Computed values

Calculations on F adatom on Si-precovered (15.7 per nm²), Si-terminated TaSi2(10-12) (1.53 nm² surface supercell) with rev-vdW-DF2 (remark: the layer has a lower arrangement that the search missed; the layer is metastable) yield a smallest bond length between F of the adsorbate and Si of the surface of 1.62 angstrom.